We ran r²SCAN+D3(BJ) on a (010)-oriented surface of orthorhombic V$_{3}$Cu (space group No. 65) (thickness t = 9.7 Å) and found that its work function is 4.51 eV.